Computed values

Q: What does r2SCAN+rVV10 give for amorphous SiO2-ZnO (molar ratio 77:23) (remark: a learned potential made the glass; the cells have voids)?
A: The Cahill-Pohl lower limit to the thermal conductivity at 300 K is 0.93 W m⁻¹ K⁻¹, the glass-limit thermal conductivity from Cahill's formula for T ≫ Θ_D is 1.0 W m⁻¹ K⁻¹, the compressional wave velocity is 5.14 km s⁻¹ and the S-wave velocity is 3.06 km s⁻¹.

Task: estimate the r2SCAN+rVV10 result for amorphous Ge50S39Si11 (remark: a learned potential made the glass; its conductivities tend to be high).
Answer: Cahill-Pohl lower limit to the thermal conductivity at 300 K 0.51 W m⁻¹ K⁻¹, glass-limit thermal conductivity from Cahill's formula for T ≫ Θ_D 0.54 W m⁻¹ K⁻¹, compressional wave velocity 3.73 km s⁻¹ and S-wave velocity 2.16 km s⁻¹

Task: estimate the r2SCAN+rVV10 result for amorphous ZrO2-Ta2O5 (molar ratio 86.4:13.6) (remark: a learned potential made the glass).
Answer: Cahill-Pohl lower limit to the thermal conductivity at 300 K 0.98 W m⁻¹ K⁻¹, glass-limit thermal conductivity from Cahill's formula for T ≫ Θ_D 1.1 W m⁻¹ K⁻¹, compressional wave velocity 5.27 km s⁻¹ and S-wave velocity 2.74 km s⁻¹

Task: estimate the r2SCAN+rVV10 result for amorphous Si0.42Al0.23Mg0.23Sr0.12O0.7N0.55 (remark: a learned potential made the glass).
Answer: Cahill-Pohl lower limit to the thermal conductivity at 300 K 1.3 W m⁻¹ K⁻¹, glass-limit thermal conductivity from Cahill's formula for T ≫ Θ_D 1.6 W m⁻¹ K⁻¹, compressional wave velocity 7.23 km s⁻¹ and S-wave velocity 4.02 km s⁻¹